crystal & case & method & remark & result \\
\hline
amorphous carbon-doped silicon oxide (SiCOH) with a methyl/Si molar ratio of two thirds (represented by Si₂₇C₁₈O₄₅H₅₄) & one N2 molecule, energetically preferred site in one glass model, centered 2.72 Å from the nearest atom of the unperturbed network, closest approach N–H at 2.64 Å, guest at rest & r2SCAN+rVV10 & the glass is a bond-switching model & Bader charge q_mol of the molecule -0.02 e; molecular bond length d 1.112 Å; Δr_max of the host atoms 0.28 Å; ΔE_strain of the amorphous host 0.02 eV \\
a-SiO₂ & one NO molecule, energetically preferred site in one glass model, centered 2.96 Å from the nearest atom of the unperturbed network, closest approach N–O at 2.77 Å, guest at rest & r2SCAN+rVV10 & a learned potential made the glass; the search can miss sites where the gas takes an electron or reacts & Bader charge q_mol of the molecule -0.02 e; molecular spin population as a fraction of that of the isolated molecule 0.99; molecular bond length d 1.165 Å; Δr_max of the host atoms 0.04 Å; ΔE_strain of the amorphous host 0.00 eV \\